Crystal & Case & Theory & Remark & Ionic dipole moment per unit volume from formal charges [μC/cm2] \\
\hline
perovskite SrTiO3 with 2 Er for Ti and 1 O vacancy in 8 formula units & lowest arrangement found, stress-free, space group P1, pseudocubic axes a ≤ b ≤ c & PBEsol & not checked against measurements; the cell is polar, so this may be a frozen ferroelectric's response; omits the quantum motion that keeps real SrTiO3 non-polar; includes local shifts around the defects & 13.8 \\
rock-salt CaO with 2 Zn for Ca in 16 formula units & one quasi-random cell, stress-free, space group Fmmm, pseudocubic axes a ≤ b ≤ c & LDA & not checked against measurements; functionals disagree on whether it's polar; includes local shifts around the defects & 0.0 \\
(W, N) co-doped rutile TiO$_{2}$ with 1 W replacing Ti and 2 N replacing O in 16 formula units & lowest arrangement found, stress-free, space group Fmm2, the ideal rutile cell's axes a ≤ b & PBEsol & not checked against measurements; the cell is polar, so this may be a frozen ferroelectric's response; undoped rutile TiO2 comes out much too soft; includes local shifts around the defects & 19.4 \\
rutile TiO2 with 4 interstitial H and 1 Ti vacancy in 16 formula units & lowest arrangement found, stress-free, space group P1, the ideal rutile cell's axes a ≤ b & PBEsol & not checked against measurements; the rutile cell can't hold a distortion that may lower it; the cell is polar, so this may be a frozen ferroelectric's response; undoped rutile TiO2 comes out much too soft; includes local shifts around the defects & 8.5 \\
perovskite-type BaTiO$_{3}$ in which cerium replaces 1 of the titanium atoms in 8 formula units & stress-free, space group R3m, pseudocubic axes a ≤ b ≤ c & PBEsol & not checked against measurements; the cell is polar, so this may be a frozen ferroelectric's response; includes local shifts around the defects & 26.5 \\
perovskite SrTiO3 with 1 Ba for Sr and 1 Zr for Ti in 8 formula units & one quasi-random cell, stress-free, space group R3, pseudocubic axes a ≤ b ≤ c & r²SCAN+rVV10 & not checked against measurements; the cell is polar, so this may be a frozen ferroelectric's response; omits the quantum motion that keeps real SrTiO3 non-polar; includes local shifts around the defects & 16.7 \\
perovskite-type PbTiO$_{3}$ in which zirconium replaces 2 of the titanium atoms in 8 formula units & one quasi-random cell, stress-free, space group P4mm, pseudocubic axes a ≤ b ≤ c & LDA & not checked against measurements; functionals give different forms of the perovskite cell; the cell is polar, so this may be a frozen ferroelectric's response; includes local shifts around the defects & 58.5 \\
anatase TiO2 with 1 La for Ti and 1 V for Ti in 16 formula units & lowest arrangement found, stress-free, space group P1, the ideal anatase cell's axes a ≤ b & r²SCAN+rVV10 & not checked against measurements; the cell is polar, so this may be a frozen ferroelectric's response; includes local shifts around the defects & 8.0 \\